Calculated properties

α-quartz SiO₂(101̄0) with 7.6 vicinal silanols per 100 Å², etch step (*O)3SiF + HF(g) → (*O)2SiF2 + *OH (HF breaking the Si-O back bond, with a neighbouring group of the surface as the proton's relay), 1.31 nm² supercell by HSE06-D3(BJ)//r²SCAN+rVV10 (remark: r2SCAN+rVV10 missed its lab check on barriers) -> activation barrier (from the adsorbed state) 1.89 eV, transition-state energy (relative to the separated reactants) 1.24 eV, reverse barrier 1.54 eV